Rb5CuBi2 in R-3m, No. 166 by DFT-PBEsol (remark: doubtful: the gap is so narrow that the bands may be inverted) -> hole mass (harmonic mean over directions) 1.056 m_e
V3S2 in I4/mmm, No. 139, isolated sheet, 1L by rev-vdW-DF2 -> work function 4.53 eV
BaIrGa2 (10-10) in P63/mmc, No. 194, 11.1 Å thick film by DFT (r2SCAN) -> surface energy 0.99 J/m²
In3AlAsSb3 in P3m1, No. 156, silicon substitutional on arsenic, 1 of 4 replaced by DFT (r2SCAN) -> density of states within about 0.4 eV of the Fermi level 0.156 states/eV per atom
WIr in P4/mmm, (110) surface, 9.7 Å film by GAM -> work function 4.60 eV
NiSi2 in Fm-3m, No. 225 by DFT-PBEsol -> density of states within about 0.4 eV of the Fermi level 0.292 states/eV per atom
RbKCaH4 in I4mm, No. 107, neutral hydrogen monovacancy (site 3 of 3), supercell size: 35 atoms by AM05 (remark: doubtful: a missing or small moment may come from starting with too little spin, or none) -> calculated widest gap near the Fermi level 2.634 eV, calculated gap between filled and empty levels 0.000 eV
Ba2Mg3Ag in R-3m, Zr substituting for Ba, 1 in 8 by DFT (r2SCAN) -> density of states within about 0.4 eV of the Fermi level 0.833 states/eV per atom
KLi2LaI6 in R3, No. 146 by DFT-PBEsol -> bulk modulus 14 GPa
V3Mo3Si2 (10-10) in R32, No. 155, 9.7 Å thick film by r2SCAN+D3(BJ) -> density of states within about 0.2 eV of the Fermi level 0.805 states/eV per atom
In7GaAs8 in I-4m2, No. 119, aluminum substitutional on indium (site 3 of 3), 1 of 14 replaced by hybrid DFT (HSE06) -> calculated widest gap near the Fermi level 0.581 eV, calculated gap between filled and empty levels 0.581 eV
HfZr4Se10 in C2/m by r2SCAN+D3(BJ)-ATM (remark: doubtful) -> mean electron effective mass 0.52 electron masses
Sb6S4Se2Te3, isolated sheet by hybrid DFT (HSE06) (remark: doubtful) -> ionization potential 5.23 eV
SnSb2Te4 in R-3m, No. 166, titanium substitutional on antimony, 1 of 8 replaced by DFT (r2SCAN) -> net spin moment of the cell 1 μB, largest spin moment on one atom 1.021 μB
Li4S3OH4 in Pm, No. 6 by hybrid DFT (HSE06) -> calculated band gap 4.33 eV
MgPd14Sb in P4/mmm, No. 123, cadmium substitutional on palladium (site 1 of 5), 1 of 28 replaced by PET-MAD-S 1.6 (machine-learned potential) -> substitution energy -1.15 eV